First-principles data

When R-3m Th3N4(0001) on P4/nmm AgLaOS(001) is calculated with r2SCAN+rVV10, the shortest interatomic distance across the interface is 2.15 Å and the interface dipole Δ is 0.594 eV. We ran r2SCAN+rVV10 on Pd(111) on MgO(001) (rock salt structure) (remark: this method failed a lab check: a work of adhesion's change between two substrates) and found that its W_sep is 1.03 J/m2, its work of adhesion Wad (at most 2γ_metal) is 1.03 J/m2 and its Young–Dupré contact angle is 117 degrees. In experiments on Pd on MgO, the work of adhesion is 1.34 J/m² ((100) face, solid metal particles, ultrahigh vacuum, GISAXS particle shape).